DFT results

r2SCAN+rVV10 gives UH2Cl2 in R-3m, no. 166 an electrons per atom (filled shells, U 6d) of 2.3, an electrons per atom (filled shells, U 5f) of 2.9, a band centre from the valence band top (filled shells, U 5f) of -1.02 eV, an electrons per atom (filled shells, H 1s) of 0.9, a band centre from the valence band top (filled shells, H 1s) of -4.03 eV and an electrons per atom (filled shells, Cl 3p) of 5.2.

DFT (r2SCAN) predicts that Ir2CrTa in I4/mmm, no. 139 has an interband ε2 (0.5 eV) of 51, an interband ε2 (0.75 eV) of 52, an interband ε2 (1 eV) of 48, an interband ε2 (1.25 eV) of 35, an interband ε2 (1.5 eV) of 30 and an interband ε2 (2 eV) of 26.

DFT (r2SCAN) gives InFe2Y in Pmma, no. 51 a magnetisation of 0.70 T and a spin polarisation at Fermi level of -21 %.

DFT (r2SCAN) gives SnIrHf6 in R-3, no. 148 a states at the Fermi level per eV per atom of its element (Hf 5d) of 0.62, a states at the Fermi level per eV per atom of its element (Ir 5d) of 0.25, a states at the Fermi level per eV per atom of its element (Sn 5s) of 0.021 and a states at the Fermi level per eV per atom of its element (Sn 5p) of 0.11.

DFT (r2SCAN) predicts that Ca2GeN2 in P42/mbc has a colour CIELAB (L*) of 52, a colour CIELAB (a*) of 0.00, a colour CIELAB (b*) of -5 and a colour CIELAB (C*) of 5.

r2SCAN+SOC gives Sn2PaLi3S6 in C2/m, no. 12 a valence spin splitting of 0.00 meV, a valence spin splitting coefficient α of 0.00 eV Å, a conduction spin splitting of 0.00 meV and a conduction spin splitting coefficient α of 0.00 eV Å.

r2SCAN+SOC gives Rb4BeO3 in P-1 a valence spin splitting of 0.00 meV, a valence spin splitting coefficient α of 0.00 eV Å, a conduction spin splitting of 0.00 meV and a conduction spin splitting coefficient α of 0.00 eV Å.

r2SCAN+rVV10 gives Gd2TeS2 in P-3m1, no. 164 a magnetic moment of 0.00 μB per atom.

DFT (r2SCAN) predicts that SrPt5P2 in Immm has a colour CIELAB (L*) of 73, a colour CIELAB (a*) of 1, a colour CIELAB (b*) of 1 and a colour CIELAB (C*) of 2.

r2SCAN+rVV10 predicts that C5H9N2O8Tb in C222_1, no. 20 has an electrons per atom (filled shells, N 2p) of 4.1, a band centre from the valence band top (filled shells, N 2p) of -5.21 eV, an electrons per atom (filled shells, H 1s) of 0.7, a band centre from the valence band top (filled shells, H 1s) of -5.90 eV, an electrons per atom (filled shells, Tb 5d) of 1.2 and a band centre from the valence band top (filled shells, Tb 5d) of -3.87 eV.

r2SCAN+rVV10 predicts that the 121Sb Mössbauer resonance in RbSb2Cl7 in P-1, no. 2 has a mean isomer shift against InSb of -7.90 mm/s.

r2SCAN+U gives NbMn2Ba3O9 in C2/m, no. 12 a magnetic moment of 0.00 μB per atom.